Formula; System; Functional; Remark; Common logarithm of the zero-point-corrected back-reaction rate in s⁻¹ at 125 °C; Common logarithm of the zero-point-corrected back-reaction rate in s⁻¹ at 400 °C
regular hafnium–oxygen bond near the interface of amorphous HfO₂ deposited on amorphous SiO₂ (model 2); 0.9 Å into the amorphous HfO2 from interface 1, total charge 0, reaction: among the atoms of Hf-O + H2, a step that breaks Hf-O and H-H and forms Hf-O, Hf-H, Hf-O and O-H; HSE06 + transition-state theory with a kT/h prefactor; "one path at one site in one model; a more direct path may be much lower; may include a change elsewhere in the stack; the end differs between HSE06 and r2SCAN; not checked against measurements"; 6.7; 9.5
C_3≡Si• defect near the interface of SiO₂ on the polar faces of 4H-SiC; 0.8 Å into the 4H-SiC from interface 1, the Si face, (0001), of 4H-SiC against SiO2, total charge 0, reaction: Si-H + H′2 → Si-H′ + HH′; r2SCAN + transition-state theory with a kT/h prefactor; "one path at one site in one model; an end point may not be fully relaxed; the products have a lower arrangement; the same calculation in HSE06 missed its lab check"; -20.1; -6.4
near-interface Si dangling bond with three Si back-bonds at SiO₂/Si(001) in model 3; 0.8 Å into the Si from interface 2, total charge 0, reaction: Si• + HCl → Si-Cl + H; HSE06 + transition-state theory with a kT/h prefactor; "one path at one site in one model; the released atom ends up bonded, not free; may include a change elsewhere in the stack; not checked against measurements"; -0.3; 5.3
a regular O atom near the interface of Al2O3 on cation-terminated In0.5Ga0.5As(001); 0.8 Å into the amorphous Al2O3 from interface 2, the lower cation-terminated (001) face of In0.5Ga0.5As against Al2O3, total charge +1, reaction: H in a bond of the channel → H on the interface's O; HSE06 + transition-state theory with a kT/h prefactor; "one path at one site in one model; the bonds that change differ from those named; the products have a lower arrangement; not checked against measurements"; 2.6; 7.0
missing O atom near the interface of SiO₂ on a relaxed Si₀.₂₅Ge₀.₇₅(001) substrate; 1.4 Å into the amorphous SiO2 from interface 1, total charge 0, reaction: Si-Si + H2 → Si-H + H-Si; HISS + transition-state theory with a kT/h prefactor; "one path at one site in one model; the products have a lower arrangement; not checked against measurements"; -10.9; -0.9
a Si dangling bond (backed by two Si and one Ge) near the interface of SiO2 on Si0.5Ge0.5(001) strained to Si; 0.8 Å into the Si0.5Ge0.5 from interface 2, total charge 0, reaction: Si• + NH3 → Si-NH2 + H; RPBE + transition-state theory with a kT/h prefactor; "one path at one site in one model; the bonds that change differ from those named; the released atom ends up bonded, not free; not checked against measurements"; 4.8; 8.3